First-principles data

According to optB86b-vdW, rhombohedral SnBi₂Se₂Te₂ [No. 160] (+0.8% biaxial strain in the (0001) plane) (remark: doubtful: the gap is so narrow that the bands may be crossed or inverted) has a calculated band gap of 0.03 eV.

According to r2SCAN+rVV10, orthorhombic CuGeO₃ (remark: not the ground state) has a density of 5.251 g/cm³ and a mean distance to the nearest neighbour of 1.789 Å. In the lab, it shows a density of 5.11 g/cm³.

At the r2SCAN level, hexagonal RhB [No. 187] shows a volume of 10.4 Å³ per atom.

At the HSE06 level, rhombohedral InZnAsO [No. 166] shows a calculated band gap of 0.00 eV.